Computed values

hexagonal tantalum diboride, Y-for-Ta substitution, 4.17% Y doping | r2SCAN | a: 3.095 Å | lattice parameter c: 3.328 Å | doped-site bond distance d$_{avg}$, averaged over the 12 nearest neighbours: 2.482 Å | per-atom volume change ΔV/V$_0$: 0.980 %
PtPd$_3$Al$_3$Ge (R3), In-for-Pd substitution, sublattice concentration 1/12 | r2SCAN | a: 7.005 Å | lattice parameter c: 8.459 Å | doped-site bond distance d$_{avg}$, averaged over the 13 nearest neighbours: 2.886 Å | per-atom volume change ΔV/V$_0$: 2.385 %